Simulation summary

With r²SCAN on HSE06 geometries, we obtain for O on N's site next to a vacancy of Ga in wurtzite GaN (P63mc) (charge -1, spin 1/2, about C1 symmetry, nucleus: Ga with 4 N at 1.95 to 1.96 Å, 3.49 Å from the atom with the most spin) (remark: the isotropic part lacks core polarization; in a test radical the isotropic part was over 25% off the all-electron value) an isotropic ⁶⁹Ga hyperfine coupling a of -8.77 MHz and an axial ⁶⁹Ga hyperfine coupling b (A∥ = a + 2b) of 0.49 MHz.

Calculations on C on O's site next to N on O's site in β-Ga2O3 (C2/m) (charge 0, spin 1/2, on the O site with 3 Ga at a mean 1.87 Å and the O site with 3 Ga at a mean 1.87 Å, about Cs symmetry, nucleus: Ga with 5 O at 1.95 to 2.21 Å and 1 C at 2.01 Å, 2.01 Å from the atom with the most spin) with PBEsol on HSE06 geometries (remark: this charge is never the stable one; the isotropic part lacks core polarization) yield an isotropic ⁶⁹Ga hyperfine coupling a of -115 MHz and an axial ⁶⁹Ga hyperfine coupling b (A∥ = a + 2b) of 1.40 MHz.